DFT results

According to harmonic transition-state theory on rev-vdW-DF2, Zn(C2H5)2* → Zn(C2H5)* + C2H5* on Ru(0001) precovered with 9.8 O atoms/nm² (slab area 1.02 × 10⁻¹⁴ cm² per cell) (remark: this method missed its lab check on clean surfaces' barriers; it may split as it lands; may be too fast, as any rise to the separated fragments isn't counted) has a log10 of the forward rate constant in s⁻¹ (200 °C) of 12.6, a log10 of the forward rate constant in s⁻¹ (300 °C) of 12.6 and a log10 of the forward rate constant in s⁻¹ (400 °C) of 12.7.
At the harmonic transition-state theory on optB88-vdW//rev-vdW-DF2 level, the reaction RhCl(PF3)2* → RhCl(PF3)* + PF3* on Rh(111) precovered with 10.2 O per nm² (1.57 nm² cell) (remark: the same calculation in rev-vdW-DF2 missed its lab check on clean surfaces' barriers; the barrier may be too high, as the path starts above the reactants' lowest state; may be too fast, as any rise to the separated fragments isn't counted) shows a log10 of the forward rate constant in s⁻¹ (200 °C) of -0.1, a log10 of the forward rate constant in s⁻¹ (300 °C) of 2.1, a log10 of the forward rate constant in s⁻¹ (400 °C) of 3.6 and a log10 of the reaction probability per collision from the gas (300 °C, if the layer doesn't block it) of 0.0.
According to harmonic transition-state theory on RPBE//rev-vdW-DF2, RuH2(PF3)2* → RuH2(PF3)* + PF3* on Al/Ru-terminated RuAl(110) (remark: a bond is so stretched that an adsorbate may be little more than its pieces; a ligand is bound by another atom than usual) has a log10 of the forward rate constant in s⁻¹ (200 °C) of 12.9, a log10 of the forward rate constant in s⁻¹ (300 °C) of 12.9 and a log10 of the forward rate constant in s⁻¹ (400 °C) of 12.9.
At the harmonic transition-state theory on optB88-vdW//rev-vdW-DF2 level, the reaction CH3CH2OH* → CH3CHOH* + H* on Ir(111) precovered with 1.9 (EtCp) per nm² (1.61 nm² cell) (remark: the same calculation in rev-vdW-DF2 missed its lab check on clean surfaces' barriers) shows a log10 of the forward rate constant in s⁻¹ (200 °C) of 4.9, a log10 of the forward rate constant in s⁻¹ (300 °C) of 6.2, a log10 of the forward rate constant in s⁻¹ (400 °C) of 7.1 and a log10 of the backward rate constant in s⁻¹ (300 °C, per site at unit coverages) of 7.4.
According to harmonic transition-state theory on RPBE//rev-vdW-DF2, the decomposition of *HCOOH to *HCO and *OH on C6H6-modified Mo(110) (C6H6 coverage 1.7 nm⁻²) (slab area 1.75 × 10⁻¹⁴ cm² per cell) has a log10 of the forward rate constant in s⁻¹ (200 °C) of 11.6, a log10 of the forward rate constant in s⁻¹ (300 °C) of 11.9, a log10 of the forward rate constant in s⁻¹ (400 °C) of 12.2 and a log10 of the backward rate constant in s⁻¹ (300 °C, per site at unit coverages) of 0.4.